Computed values

| Formula | Case | Method | Remark | Result |
|---|---|---|---|---|
| B-doped wurtzite Al0.67Sc0.33N with B on 16.7% of cation sites | (0001) film at -1% biaxial strain, one quasi-random Al24Sc16B8N48 cell | r2SCAN meta-GGA | not checked against measurements | piezoelectrically stiffened longitudinal sound velocity along the c axis 8.68 km s⁻¹ |
| Si44N62H26 model of a-SiN:H with 20% hydrogen content | one CO molecule, at one cell's lowest site, centred 2.91 Å from the nearest atom of the undisturbed glass, closest contact C to H 2.39 Å | rev-vdW-DF2 on r2SCAN+rVV10 geometries | not checked against measurements; the glass is a bond-switching model; for the intact gas, which may also react with the glass | binding energy of the dissolved species in the host (free gas as zero, negative if bound) -0.42 eV |
| gas-phase dissociation SeH(OiPr) → SeH + OiPr | - | r2SCAN-D4//ωB97X-D3(BJ) | not checked against measurements | dissociation energy at 0 K 2.05 eV |
| P on the Sc site at the Σ11 (113)[1-10] symmetric tilt grain boundary in L1_2 Al3Sc | one solute atom per 1.11 nm² | RPBE | not checked against measurements | Rice-Wang ΔW_sep per solute, most favorable free-surface site on either side of the fracture (< 0 embrittling) -0.92 eV |